Computed values

Within HSE06 on r2SCAN geometries, an O atom (bonded to 1 In, 1 Ga and 1 Zn at 1.83 to 2.19 Å) in amorphous indium gallium zinc oxide with an atomic ratio of In:Ga:Zn = 1:3:2 (melt-quench model no. 4, without defects) (remark: such values missed their lab check; a learned potential made the glass) is found to have a ¹⁷O quadrupolar coupling constant C_Q of 4.71 MHz.
Within LAK on r2SCAN geometries, an O atom (bonded to 1 In, 1 Ga and 1 Zn; 2.97 Å from the defect) at an O vacancy (charge 0; the missing O was bonded to 1 In and 2 Ga; nearest metals Ga at 1.5 Å, In at 1.7 Å, Ga at 2.9 Å, In at 3.0 Å and Zn at 3.2 Å) in amorphous indium gallium zinc oxide with an atomic ratio of In:Ga:Zn = 4:2:3 (remark: such values missed their lab check; a learned potential made the glass) is found to have a ¹⁷O quadrupolar coupling constant C_Q of 4.52 MHz.
Within LAK on r2SCAN geometries, an O atom (bonded to 3 Ga; 2.75 Å from the defect) at interstitial H (charge -1; as a hydroxyl; nearest metals Zn at 2.1 Å, Ga at 2.4 Å, In at 2.5 Å, Zn at 2.6 Å and Zn at 2.7 Å) in amorphous form of InGaZnO4 (remark: such values missed their lab check; a learned potential made the glass; metals trap two of the electrons, and in HSE06 such forms are almost never as stable as charge +1; includes a lasting rearrangement of the glass) is found to have a ¹⁷O quadrupolar coupling constant C_Q of 4.16 MHz.
An O atom (bonded to 2 In, 1 Ga and 1 Zn; 2.74 Å from the defect) at interstitial H (charge +1; as a hydroxyl; nearest metals In at 2.5 Å, Zn at 2.5 Å, Zn at 2.5 Å, Ga at 2.9 Å and In at 3.2 Å) in amorphous In-Ga-Zn oxide (In:Ga:Zn = 1:1:2) was studied in DFT-r2SCAN (remark: such values missed their lab check; a learned potential made the glass), where its ¹⁷O quadrupolar coupling constant C_Q equals -3.54 MHz and its quadrupolar asymmetry equals 0.63.